Simulation summary

1. amorphous InZnO_x (In/Zn = 5/1), O atom (bonded to 3 In; 3.74 Å from the defect) at interstitial H (charge +1; as a hydroxyl; nearest metals In at 2.6 Å, In at 2.7 Å, In at 2.9 Å, In at 3.0 Å and In at 3.2 Å): HSE06 on r2SCAN geometries (remark: such values missed their lab check; a learned potential made the glass) C_Q (e²qQ/h) of ¹⁷O 4.83 MHz
2. InGaZnO₄ in a low-density amorphous state at 5.24 g/cm³, O atom (bonded to 3 In; 3.63 Å from the defect) at interstitial H (charge -1; as a hydroxyl; nearest metals In at 2.4 Å, In at 2.5 Å, Zn at 2.6 Å, Zn at 2.8 Å and Ga at 3.1 Å): HSE06 on r2SCAN geometries (remark: such values missed their lab check; a learned potential made the glass; metals trap two of the electrons, and in HSE06 such forms are almost never as stable as charge +1; includes a lasting rearrangement of the glass) C_Q (e²qQ/h) of ¹⁷O 5.14 MHz
3. InP:Cd (F-43m, [Cd] = 1.2×10²¹ cm⁻³, 6.25% of the In sublattice), periodically arranged neutral impurities, cell dimensions from r2SCAN+rVV10 for the undoped crystal, no spin-orbit interaction: LAK on r2SCAN geometries (remark: not checked against measurements) p/N_A 1
4. the aqueous equilibrium [ZrCl(OH)(H2O)6]²⁺ ⇌ [ZrCl(OH)2(H2O)3]⁺ + 2 H2O + H⁺: r2SCAN-D4/SMD//B3LYP-D4 with 12 explicit outer waters (remark: the same calculation in ωB97M-V/SMD missed its lab check; the method's mean absolute error on like measurements is 2.6 log units) pK_a at 25 °C -1.7
5. single nitrogen atom substituted into the iridium lattice 3.8 Å beneath the (100) face, N moves off-site on relaxation: RPBE on rescaled rev-vdW-DF2 geometries (remark: the same calculation in rev-vdW-DF2 missed its lab check on pure metals; the real surface reconstructs, unlike this one) E_subst for N replacing Ir, with μ(N) = E(NH₃, gas) − (3/2)E(H₂, gas) and μ(Ir) = E(solid Ir) per atom 4.93 eV
6. aqueous half-reaction [SnF(OH)3(H2O)2] + 2 e⁻ ⇌ [SnF(OH)3]²⁻ + 2 H2O: DLPNO-CCSD(T)/CBS//B3LYP-D4 plus ωB97M-V/SMD solvation with no outer waters and a literature proton hydration energy (remark: the same calculation in ωB97M-V/SMD missed its lab check; the method's mean absolute error on like measurements is 0.29 V) standard redox potential (vs. SHE) -0.67 V
7. In(NH₃)₃(OH)(H₂O)₂²⁺ (aq), singlet state, octahedral geometry: ωB97M-V/SMD//B3LYP-D4 with no outer waters highest occupied orbital eigenvalue ε_H -10.664 eV, lowest unoccupied molecular orbital (LUMO) energy (state may be diffuse) 0.086 eV, ΔE_solv (continuum model) -911.3 kJ/mol, dipole moment (origin at the center of mass) 8.62 D
8. bare W(110), ordered monolayer of the thiol C11H24OS (R-SH → RS* + ½ H2, R = 11-hydroxyundecyl), 3.54 molecules per nm², 1 per cell: rev-vdW-DF2 (remark: not checked against measurements) average reaction energy per adsorbate (uncoated surface and gas as reference, negative = favourable) -3.40 eV, energy change per unit area on reaction of the gas with the uncoated surface (negative if energy is released) -12.0 eV/nm², surface work function prior to functionalisation 5.07 eV
9. α-cristobalite SiO₂(101) with 4.9 ≡Si-OH per nm² (one OH per surface Si bearing it), etch step (*NH)2(*O)SiF + H2O(g) → (*NH)(*O)SiF(OH) + *NH2 (H2O breaking the Si-N back bond; NH in place of two of the site's O neighbours), cell area 1.63 nm²: transition-state theory on HSE06-D3(BJ)//r2SCAN+rVV10 (remark: r2SCAN+rVV10 missed its lab check on barriers) log10 r (r in s⁻¹ per free site) from the gas phase at 1 Torr, 25 °C -12.1, log10 r (r in s⁻¹ per free site) from the gas phase at 1 Torr, 250 °C -6.2, log10 r (r in s⁻¹ per free site) from the gas phase at 1 Torr, 600 °C -3.0, log10 of the unimolecular rate constant in s⁻¹ at 25 °C, adsorbed state to transition state -11.1, log10 of the unimolecular rate constant in s⁻¹ at 250 °C, adsorbed state to transition state -1.2, log10 of the unimolecular rate constant in s⁻¹ at 600 °C, adsorbed state to transition state 4.1
10. (1̄11) facet of monoclinic HfO₂ hydroxylated to 2.3 terminal and 2.3 bridging OH sites per nm², band of the skeletal bend at Mo bonded to five C and O (mixed with the skeletal bend at C bonded to Mo and O; skeletal bend at O bonded to C and Hf; the 2nd highest in wavenumber of 3 such; 2 modes per cell) at the reacting site after the step Mo(CO)6 → Mo(CO)5* + CO, simulation cell of 1.3 nm²: PBEsol (remark: such values missed their lab check in r2SCAN+rVV10; the product may have lower forms) harmonic vibrational frequency (intensity-weighted average) 601 cm^-1
11. Ru(0001) (clean) vs. a-HfO₂ (6.7 OH nm⁻²), initial uptake of tricarbonyl(trimethylenemethane)ruthenium after the inhibitor 3-hexyne (100 Pa; a layer with a one-molecule gap in each cell wherever it stays), gas-phase precursor at a pressure of 10 Pa: transition-state theory on optB88-vdW//r2SCAN+rVV10 (no better than guessing on published processes) (remark: r2SCAN+rVV10 missed its lab check on sticking probabilities; first steps on ideal surfaces, not a film's selectivity; one patch of a glass that a learned potential made; the limits are for a further step that takes 1 s or no time; this approach missed its lab check on selectivity; uptake on Ru(0001) is rough) log10 uptake-rate ratio, Ru(0001) over HfO₂, at 150 °C (lower bound) -5.6, log10 uptake-rate ratio, Ru(0001) over HfO₂, at 250 °C (lower bound) -4.4, log10 uptake-rate ratio, Ru(0001) over HfO₂, at 350 °C (lower bound) -3.6, log10(uptake rate on Ru(0001) / uptake rate on HfO₂) at 150 °C, upper limit -3.7, log10(uptake rate on Ru(0001) / uptake rate on HfO₂) at 250 °C, upper limit -2.4, log10(uptake rate on Ru(0001) / uptake rate on HfO₂) at 350 °C, upper limit -2.1
12. solid La(C8H17N2)3 (C8H17N2 has SMILES CC[N-]C(C)=NC(C)(C)C), molecular crystal, space group P21/c, 4 formula units per primitive cell, hypothetical packing copied from the Gd analogue: rev-vdW-DF2 (remark: this method missed its lab check on differences between like compounds; this functional's sublimation energies depend on the pseudopotentials) vibrationless sublimation energy Δ_subE at 0 K 157.1 kJ/mol, estimated sublimation enthalpy ΔH_sub at 298 K (static ΔE_sub − 2RT) 152.1 kJ/mol, cohesive energy of the crystal relative to unrelaxed molecules 164.6 kJ/mol, negative of the intramolecular strain energy in the crystal -7.5 kJ/mol
13. Al₂O₃ (R3̄c), corundum structure, (011̄2)[01̄11] shear, all other stress components relaxed: RPBE (remark: the same calculation in r2SCAN missed its lab check) ideal shear strength (first maximum of the true stress) 23.1 GPa
14. clean Ru(0001), N atom (in NH2; bonded to 2 H, and to 2 Ru of the surface; one of 2 alike) of the adsorbed product of the step N2H4 → NH2* + NH2* (N2H4 dissociates at its N-N bond), θ = 0.99 nm⁻²: r2SCAN ΔSCF on r2SCAN+rVV10 geometries (remark: not checked against measurements; the product may have lower forms) N 1s XPS chemical shift vs. N bonded to 2 H and N in N₂H₄ vapor with the adsorbate-free substrate's work function added -2.91 eV, initial-state component of the N 1s binding-energy shift with respect to N bonded to 2 H and another N in the free N₂H₄ molecule (vacuum-referenced by adding the adsorbate-free surface's work function) 1.39 eV, final-state contribution ΔE_final to the N 1s BE shift from N bonded to 2 H and N in gaseous N₂H₄ (vacuum-referenced by adding the adsorbate-free surface's work function) -4.30 eV
15. absorbed moisture (a single H2O, molecular or as two -OH groups) in amorphous indium-gallium-zinc oxide with a metal atom ratio of 2:1:3, at a site beside a void where it rests at charge 0 as two hydroxyls, with O bonded to Zn at 2.03 Å, Zn at 2.23 Å, In at 2.27 Å, and O bonded to Ga at 1.89 Å, Zn at 1.99 Å, Zn at 2.20 Å: HSE06 (remark: a learned potential made the glass; not checked against measurements, and a related check on crystals missed; one site in one model; includes a lasting rearrangement of the glass) energy of two hydroxyls relative to the intact molecule -1.71 eV
16. 4H-SiC (P63mc), Zn on Si's site, 4H polytype, charge -1, spin 1/2, on the hexagonal site of Si, about Cs symmetry, nucleus: C with 4 Si at 1.88 to 1.89 Å, 2.94 Å from the atom with the most spin: DD-PBE0 on HSE06 geometries A_iso(¹³C) 8.71 MHz, dipolar ¹³C hyperfine coupling constant T (A∥ = a_iso + 2T) 3.96 MHz, site spin magnetisation (Voronoi-cell integration) 0.035 electrons
17. gas-phase reaction Hf(MeCp)2(CH3)2 + HOSiH2OSiH2OH → Hf(OSiH2OSiH2OH)(MeCp)(CH3)2 + MeCpH, second reactant: a molecular model of a pair of neighbouring silanols; surface modeled: silica; MeCpH: 1-methylcyclopentadiene: ωB97X-D3(BJ) (remark: the new group bends back onto the metal, which a surface may not allow) d(Hf–O) of the new bond in the first product 2.00 Å, Mayer bond order (MBO) of the newly formed Hf–O bond in the first product 0.87, first product's Hirshfeld charge on hafnium 0.64 e
18. bare Mo(110), bis(acetylacetonato)dioxomolybdenum adsorbed on a full inhibitor layer of bis(dimethylamino)dimethylsilane (bound by SiMe2(NMe2)2 → SiC6H17N2* + ½ H2; 2.0 per nm²), less one molecule per cell,, 1.54 nm² cell: transition-state theory on rev-vdW-DF2//r2SCAN+rVV10 (remark: not checked against measurements; with estimated vibrations) E_a(molecular desorption, 250 °C) in the Arrhenius rate law 5.15 eV, base-10 logarithm of the rate constant for desorption of the intact molecule in s⁻¹ at 150 °C -39.2, base-10 logarithm of the rate constant for desorption of the intact molecule in s⁻¹ at 250 °C -27.4, base-10 logarithm of the rate constant for desorption of the intact molecule in s⁻¹ at 350 °C -19.5
19. (Al, Ta) co-doped anatase TiO₂ (2 Al_Ti + 2 Ta_Ti in 8 f.u.), lowest-energy configuration found, zero stress, space group C222: r2SCAN+rVV10 (remark: not checked against measurements) average Ti bond length 1.946 Å, minimum Ti bond distance d_min 1.885 Å, Ti-site ECoN 5.9, largest Ti displacement magnitude u_max from ideal positions 0.07 Å, average Ta bond length 1.971 Å, minimum Ta bond distance d_min 1.958 Å
20. gas-phase reaction ZrF4 + H2S → ZrF3(SH) + HF: ωB97M-V//PBE0-D3(BJ) (remark: not checked against measurements) 298 K reaction enthalpy 96.1 kJ/mol, Gibbs free energy of reaction at 298 K and 1 bar 90 kJ/mol, Gibbs free energy of reaction at 500 K and 1 bar 87 kJ/mol, Gibbs free energy of reaction at 700 K and 1 bar 84 kJ/mol
21. Si₂ON₂ (Cmc2₁), As-for-Si substitution (As_Si), μ_i = μ_i(pure element) for every species: rev-vdW-DF2 with HSE06 band edges (remark: not checked against measurements) defect formation energy E^f for a mid-gap Fermi level 6.01 eV, ground-state defect charge for E_F − E_V = E_g/2 1 e
22. gas-phase dissociation MoOCl(NEt2) → MoCl(NEt2) + O: PBE0-D3(BJ)//ωB97X-D3(BJ) (remark: not checked against measurements; a ground state's spin is unsure) ΔE_diss(0 K) 6.31 eV
23. NF3 adsorbed on bare monoclinic ZrO2(-111), coverage 0.75 per nm², intact: rev-vdW-DF2//r2SCAN+rVV10 (remark: not checked against measurements; at best metastable, as a reacted form is lower in r2SCAN+rVV10) energy of adsorption, negative when adsorption is favorable -0.33 eV
24. reaction Mo(HN(CH3)2)(N(CH3)2)(NH2)* → Mo(N(CH3)2)(NH2)* + HN(CH3)2* on Mo/N-terminated β-Mo2N(001): harmonic transition-state theory on rev-vdW-DF2 (remark: this method missed its lab check on barriers; only an estimate, as no saddle converged) log10 of the forward rate constant in s⁻¹ at 200 °C 5.8, log10 of the forward rate constant in s⁻¹ at 300 °C 7.2, log10 of the forward rate constant in s⁻¹ at 400 °C 8.2, log10 of the reverse rate constant in s⁻¹ at 300 °C, per site at unit coverages 5.2
25. clean NiAl(110) surface, C atom (bonded to 3 H and C; one of 2 alike) of intact adsorbed SiH3(NEt2), θ = 1.08 nm⁻²: r2SCAN+rVV10 C–H bond length 1.09 Å, d_C-C 1.52 Å, height above the topmost non-hydrogen atom of the adsorbate-free surface 3.4 Å
26. gas-phase reaction Sn(allyl)Me3 → SnMe3 + allyl: a collision-limit estimate on ωB97M(2)//PBE0-D3(BJ) (remark: not checked against measurements) upper limit of log10 k∞ (k∞ in s⁻¹) at 200 °C -7.6, upper limit of log10 k∞ (k∞ in s⁻¹) at 300 °C -3.0, upper limit of log10 k∞ (k∞ in s⁻¹) at 400 °C 0.2
27. cubic Laves phase Ir₂La, r2SCAN-optimized geometry: r2SCAN + spin-orbit coupling ρ₀λ product (constant mean free path approximation) 28.4 ×10⁻¹⁶ Ω m²
28. Sn₂Ga₃Ni₅ (Cmcm), r2SCAN-relaxed structure, a < c < b: HSE06 v_F (Fermi-surface average) 7.80 ×10⁵ m/s
29. regular C-C bond with added F near the interface of SiO2 on the polar faces of 4H-SiC (model 4), distance from interface 1 1.1 Å, within 4H-SiC, (0001) Si-face in contact with SiO₂: HISS (remark: one site in one model; the defect moves or rebonds away from this site; the passivant doesn't stay bonded at the defect; not checked against measurements) F binding energy at fixed charge state q = +1 (free-atom reference, positive = bound) 4.21 eV, binding energy with respect to free atomic fluorine (positive when bound) for E_F at the valence band edge of 4H-SiC 2.99 eV
30. reaction SiCl* + H* → HCl* + Si* on Si-terminated NiSi₂(111): optB88-vdW//rev-vdW-DF2 (remark: the same calculation in rev-vdW-DF2 missed its lab check) E_act vs. separately adsorbed reactants 1.23 eV
31. single Mo adatom on the Mo/Ta(110) surface alloy with 25% Mo in the top layer: transition-state theory on r2SCAN+rVV10 (remark: not checked against measurements; the added element's arrangement is assumed) rate constant k_hop(25 °C) per path, easiest direction 7.2e-07 s⁻¹, rate constant k_hop(100 °C) per path, easiest direction 0.0040 s⁻¹, rate constant k_hop(250 °C) per path, easiest direction 74 s⁻¹, rate constant k_hop(400 °C) per path, easiest direction 17000 s⁻¹
32. reaction Al(C2H5)(Cp)* → Al(Cp)* + C2H5* on Al/Rh-terminated RhAl(110): harmonic transition-state theory on RPBE//rev-vdW-DF2 log10 of the forward rate constant in s⁻¹ at 200 °C 5.1, log10 of the forward rate constant in s⁻¹ at 300 °C 6.6, log10 of the forward rate constant in s⁻¹ at 400 °C 7.7, log10 of the reverse rate constant in s⁻¹ at 300 °C, per site at unit coverages 3.0